Computed values

With DFT-r2SCAN, we obtain for an In atom (neighbours O at 2.05, 2.12, 2.18, 2.19 and 2.22 Å; nearest metal Zn at 3.06 Å; 4.6 Å from the defect) at an O vacancy with one H 2.5 Å away (charge 0; as H on metal; the missing O was bonded to 3 In; the metals nearest to the vacant site are In at 2.1 Å, In at 2.1 Å, In at 2.2 Å, Zn at 2.9 Å and Ga at 3.5 Å) in InGaZnO$_{4}$ (amorphous, quench rate = 3 K/ps) (remark: a learned potential made the glass; it may ionize in a larger cell; this form is never the stable one in HSE06) a N$_{s}$↑ − N$_{s}$↓ in the atom's PAW sphere of 0.006 electrons, a p-electron spin moment of the atom within its PAW sphere of 0.004 electrons and a d spin density integrated over the atom's PAW sphere of 0.001 electrons.